Simulation summary

Formula  Symmetry  Case  Theory  Remark  Result
hexagonal Cu₄Sn₂BiSb (copper tin bismuth antimonide)  P6̄m2  superlattice period 2 + 2  MGGAC  -  theoretical electronic band gap 0.0 eV
NbAlCo4  F-43m  1 + 1 superlattice  DFT-HSE06  -  density of states within about 0.4 eV of the Fermi energy 0.582 states/eV per atom
Pd3Cd  P63/mmc  -  rev-vdW-DF2  doubtful: it includes the strain energy of another functional's geometry  ΔH_f -0.2 eV/atom
tetragonal Bi₂HgZnSr₂Na₂  P4̄m2  superlattice period 3 + 3  PET-MAD-S 1.6 (machine-learned potential)  -  volume 31 Å³/atom
orthorhombic intermetallic Ta₂NiRh  Pmm2  superlattice period 3 + 3  DFT-r2SCAN  -  average distance from Ni to its 12 nearest neighbors 2.735 Å
monoclinic Ag₄Si₂TeSSe₄  Cm  superlattice period 1 + 1  DFT-PBEsol  -  onset energy of strong light absorption (abs. coeff. 10/μm) 1.777 eV; reflectance at 589 nm 34.03 %; refractive index at 589 nm 3.581; absorption index k at 589 nm 0.853; refractive index at 193 nm 1.851; absorption index k at 193 nm 1.786
Co4Pt2Al3Ga3  Pmmm  1 + 1 superlattice  r2SCAN-L  doubtful: it includes the strain energy of another functional's geometry  ΔH_f -0.5 eV/atom
monoclinic MnZnMo₂O₈ (manganese zinc molybdenum oxide)  P2  superlattice period 1 + 1  AK13  -  theoretical electronic band gap 0.9 eV
Yb2PdPtSb2  Pmn21  2 + 2 superlattice  DFT-r2SCAN  -  elastic Debye temperature θ_D 218.3 K
tetragonal intermetallic CoNi  P4/mmm  superlattice period 3 + 3  TM  -  theoretical electronic band gap 0.0 eV
trigonal ZrHfSe₂Te₂  P3m1  superlattice period 1 + 1  r2SCAN+D3(BJ)  -  density of states within about 0.4 eV of the Fermi energy 0.166 states/eV per atom
chalcopyrite AgInS2  I-42d  -  DFT-PBEsol  -  ΔH_f -0.4 eV/atom
PdPt2NiSiGe  P3m1  3 + 3 superlattice  DFT-r2SCAN  -  density of states within about 0.4 eV of the Fermi energy 0.310 states/eV per atom
Zr2C  P-3m1  -  DFT-HSE06  -  density of states within about 0.4 eV of the Fermi energy 0.512 states/eV per atom
cubic NbGaSrBaO₆  F4̄3m  superlattice period 1 + 1  DFT-r2SCAN  -  theoretical electronic band gap 3.8 eV
tetragonal intermetallic Y₄AgAuMg₂  P4/mmm  superlattice period 1 + 1  DFT-PBEsol  -  ΔH_f -0.3 eV/atom
Ti2AgAu  P2/m  4 + 4 superlattice  v2-sregTM  -  magnetization M 0.5 Bohr magnetons per atom
monoclinic Si₂Ge₂N₄SO  Cm  superlattice period 1 + 1  SevenNet-l3i5 (machine-learned potential)  -  bulk modulus B_0 94 GPa
monoclinic intermetallic Pd₆CuAuIn₂  C2  superlattice period 1 + 1  DFT-PBEsol  -  ΔH_f -0.4 eV/atom
orthorhombic MnCoSi (manganese cobalt silicide)  Pnma  -  DFT-HSE06  doubtful: it includes the strain energy of another functional's geometry  ΔH_f -0.3 eV/atom
α-cristobalite GeO₂  -  -  SG4  -  m_e* 0.46 m0
hexagonal intermetallic Hf₄Os₂Al₃In₃  P6̄m2  superlattice period 1 + 1  PET-OMAD-S (machine-learned potential)  -  elastic Debye temperature θ_D 301.3 K
monoclinic Cu₂La₂Ba₂Se₃S₃  Pm  superlattice period 1 + 1  DFT-PBEsol  -  ΔH_f -1.7 eV/atom
tetragonal ZnPbSbF  P4/nmm  -  DFT-r2SCAN  -  volume 22 Å³/atom